We ran r²SCAN+rVV10 on FrCsPtSb2 (Cmcm, orthorhombic) and found that its magnetization M is 0.00 μB/atom. When Mn2CuSbN (P4/mmm, tetragonal) is calculated with r2SCAN, the cell volume per atom is 14.1 Å^3/atom. We ran r²SCAN+rVV10 on Cr2SnBi4 (P2_1/m, monoclinic) and found that its mass per unit volume is 9.17 g/cm^3, its decomposition energy ΔEd (compound minus competing phases) is 70 meV atom⁻¹, its cohesive energy is 2.95 eV per atom and its density of states at the Fermi energy is 0.33 per eV per atom. We ran r2SCAN on Sc2TiSi (I-4, tetragonal) and found that its formation energy is -0.45 eV per atom. When Li2HgZnI4 (211) (I-42m, tetragonal) is calculated with r2SCAN, the surface energy is 0.02 J m-2. We ran r2SCAN on SrIr2O5 (Cmcm) and found that its magnetization M is 0.00 μB/atom. We ran r2SCAN on TaFe3 (R-3m, rhombohedral) and found that its self-consistent anisotropy field Ba at the r2SCAN level is 7.9 T, its hardness parameter κ from self-consistent r2SCAN calculations is 1.75, its upper bound on (BH)_max from self-consistent r2SCAN is 328 kJ/m³ and its magnetisation μ_0M computed with the r²SCAN functional is 1.28 T. We ran r²SCAN+rVV10 on AgAsSe3 (P2_12_12_1, orthorhombic) and found that its mass per unit volume is 5.32 g/cm^3, its decomposition energy ΔEd (compound minus competing phases) is 30 meV atom⁻¹ and its cohesive energy is 2.96 eV per atom.